[HSE06@PBE] SeTeW, isolated sheet: calculated lowest direct bandgap = 1.989 eV
[rigid-ion Morse (force field)] Ba4Zr3SnO12 [P4/mmm], +1% biaxial strain in the (001) plane: lowest Γ-point phonon frequency excluding acoustic modes (imaginary reported as negative) = 63.56 cm⁻¹
[DFT-PBEsol] Al₂NbRh₄Ti [Pmm2, No. 25], keeping the TiNbCo₄Al₂ lattice: density of states within about 0.2 eV of the Fermi energy = 0.625 states/eV per atom
[DFT (LDA)] CaCuH₃ [Pm3̄m, No. 221]: atomic volume = 8.8 Å³ per atom
[PET-MAD-S 1.6 (machine-learned potential)] ordered AlP₀.₆Sb₀.₄ [R3m, No. 160]: lowest Γ-point phonon frequency excluding acoustic modes (imaginary reported as negative) = 42.55 cm⁻¹
[PET-OMat-S (machine-learned potential)] AsBiCd₂Te₆ [P31m, No. 157]: atomic volume = 32.6 Å³ per atom
[DFT-PBE] ordered Sn₀.₁₂₅Ge₀.₁₂₅Si₀.₇₅O₂ [C2, No. 5], biaxially strained by +2% in the (010) plane, cell otherwise fixed (remark: doubtful): mh* (harmonic average over directions) = 3.323 m₀
[PET-MAD-S 1.6 (machine-learned potential)] BCl₄Na [Cmcm, No. 63]: Hill shear modulus = 4.47 GPa, isotropic Young's modulus in the Voigt–Reuss–Hill (VRH) scheme = 11.90 GPa, Poisson's ratio from the Hill-averaged bulk and shear moduli = 0.332, polycrystalline longitudinal sound velocity = 2.955 km/s, transverse acoustic velocity vT in polycrystalline form = 1.483 km/s, ΘD (elastic) = 171.9 K
[GW (G₀W₀@PBE)] MgZnO2 [R-3m]: calculated band gap = 4.86 eV; vs measured: Mg0.5Zn0.5O (alloy): band gap = 4.5 eV (film, metastable solid solution)
[rev-vdW-DF2] Ge₂SbScTe₅ [P3m1, No. 156], P = 0.5 GPa: calculated lowest direct bandgap = 0.346 eV
[GFN1-xTB (tight binding)] ordered In₀.₇₅Al₀.₂₅N [P3m1, No. 156]: elastic constant C44 = 24.60 GPa, Poisson's ratio from the Hill-averaged bulk and shear moduli = 0.333, calculated Vickers hardness (empirical relation) = 4.548 GPa, polycrystalline longitudinal sound velocity = 4.680 km/s, transverse acoustic velocity vT in polycrystalline form = 2.339 km/s, ΘD (elastic) = 309.3 K
[DFT-PBEsol] AlAs₂Ga₂P [P3m1, No. 156] (remark: without LO-TO splitting): highest phonon wavenumber at q = 0 (without LO–TO splitting) = 424 cm⁻¹